{"compound": "Al3Pt4PdSr2", "space_group": "#115", "method": "r2SCAN", "heat of formation [eV/atom]": -0.94}
{"compound": "Ti2Ge", "space_group": "#62", "method": "r2SCAN", "heat of formation [eV/atom]": -0.60}
{"compound": "MgCoSi", "space_group": "Pnma", "method": "r2SCAN", "heat of formation [eV/atom]": -0.31}
{"compound": "PaSc3Rb3Te8", "space_group": "#166", "method": "r2SCAN+rVV10", "heat of formation [eV/atom]": -1.39}
{"compound": "C13H13N3O3", "space_group": "#4", "method": "r2SCAN+rVV10", "heat of formation [eV/atom]": -0.21}
{"compound": "Cs3Cm(PO4)2", "space_group": "P-3m1", "method": "r2SCAN", "heat of formation [eV/atom]": -2.72}
{"compound": "Cu2Rh7Sr3", "space_group": "#166", "method": "r2SCAN", "heat of formation [eV/atom]": -0.20}
{"compound": "Ni2Co3Cr", "space_group": "#12", "method": "r2SCAN", "heat of formation [eV/atom]": 0.09}
{"compound": "Cs3Ce3ThTe8", "space_group": "R-3m", "method": "r2SCAN+rVV10", "heat of formation [eV/atom]": -1.62}
{"compound": "dibasic lead sulfate (Pb3O6S)", "space_group": "#11", "method": "r2SCAN+rVV10", "heat of formation [eV/atom]": -1.50, "expt.": "formation enthalpy -334.4 kcal/mol (298 K)"}
{"compound": "Pd6VZr", "space_group": "#123", "method": "r2SCAN", "heat of formation [eV/atom]": -0.56}
{"compound": "C14H18F2N6O6", "space_group": "#2", "method": "r2SCAN+rVV10", "heat of formation [eV/atom]": -0.49}